First-principles data

When an ordered monolayer of the phosphonic acid C6H7O3P (R-PO(OH)2 → RPO3H* + ½ H2, R = phenyl) on Ta(110) (clean surface) is calculated with r²SCAN+rVV10 on rev-vdW-DF2 geometries (remark: not checked against measurements; a small difference, which magnifies errors; at one density or more, a proton has passed between the heads, so the equation gives their average form; at one density or more, a ring has leant over, and binds through its carbons), the reaction energy per added molecule (on going from 4.35 to 5.21 per nm², negative if favourable) is 0.1 eV.